First-principles data

Sr2HfTiO6 in I4/m | SCAN (remark: doubtful: it includes the strain energy of another functional's geometry) | mixing energy relative to SrHfO3 and SrTiO3 in the I4/mcm structure 7.105 meV/atom